1. Ta2Pb2CS2 (R-3m): vdW-DF3-opt2 E_form -0.7 eV atom⁻¹
2. Mo2B (Cmcm): DFT-r2SCAN E_form -0.3 eV atom⁻¹ [experiment: Mo2B (tetragonal, I4/mcm): formation enthalpy = -106.8 kJ/mol]
3. Bi3InS6 (R3m): HSE06+D3 E_form -0.5 eV atom⁻¹
4. NaCdPO4 (Pnma): r²SCAN+rVV10 E_form -2.2 eV atom⁻¹
5. BeAl2Se4 (Pnma): r²SCAN+rVV10 E_form -0.9 eV atom⁻¹
6. CsPrMgCd2S5 (P3m1): DFT-r2SCAN E_form -1.5 eV atom⁻¹
7. Pd5B (P21/c): DFT-r2SCAN E_form -0.2 eV atom⁻¹
8. Zn15In2P12 (C2/c): DFT-r2SCAN E_form -0.3 eV atom⁻¹
9. CdZnSb4 (P41): DFT-r2SCAN E_form -0.1 eV atom⁻¹
10. LuTaP2 (P63/mmc): DFT-r2SCAN E_form -1.2 eV atom⁻¹
11. Ba3Sc2IrO9 (P-3m1): DFT-r2SCAN E_form -2.8 eV atom⁻¹
12. MgTiB4 (P6/mmm): DFT-r2SCAN E_form -0.6 eV atom⁻¹
13. Ti2NbPt3Al2Ge (Imm2): DFT-r2SCAN E_form -0.9 eV atom⁻¹
14. PtGa2Te4 (I4/m): HSE06+D3 E_form -0.4 eV atom⁻¹
15. Ba9AgCd4Sb9 (Pmc21): r²SCAN+rVV10 E_form -1.0 eV atom⁻¹
16. MgRu2B2 (P4/mbm): DFT-PBEsol E_form -0.3 eV atom⁻¹